Calculated properties

Compound, Symmetry, System, Method, Result
rhombohedral MgNi4O8, R-3m, -, r2SCAN+U, E_form -1.19 eV/atom
triclinic MnFe4Ga, P-1, -, r2SCAN meta-GGA, maximum local magnetic moment 3.43 μB; volume magnetization μ0M 2.15 T; abs(P(EF)) 42 %; energy by which FM order is favored over the best competing order 59 meV per magnetic atom
hexagonal AsF5 (arsenic(V) fluoride), P63/mmc, (11-21) surface, r2SCAN+rVV10, E_surf 0.12 J m-2
cubic Na6MgCl8 (210) surface, Fm-3m, -, r2SCAN meta-GGA, E_surf 0.29 J m-2
monoclinic LaCF, C2/m, -, r2SCAN+rVV10, volume 16.4 Å^3/atom
trigonal ZrCrAs2, P-3m1, -, r2SCAN meta-GGA, volume 18.8 Å^3/atom
tetragonal FeAlSi, P4mm, -, r2SCAN meta-GGA, bulk modulus B 114 GPa
Mn7F16, R-3, -, "PBEsol+DMFT at 600 K, paramagnetic", maximum root-mean-square z component of the instantaneous local moment in DMFT 4.92 μB; largest long-lived local moment of the paramagnet along a single axis from dynamical mean-field theory 4.91 μB
tetragonal Rb3Mn2F7, I4/mmm, -, r2SCAN+U, magnetic moment 0.00 μB/atom
monoclinic Sc6Bi5Te, C2/m, -, r2SCAN meta-GGA, volume 26.9 Å^3/atom
tetragonal Cd2SeS, P-4m2, -, HSE06+D3, magnetic moment 0.00 μB/atom
hexagonal HfAuGa, P-6m2, -, r2SCAN meta-GGA, E_form -0.57 eV/atom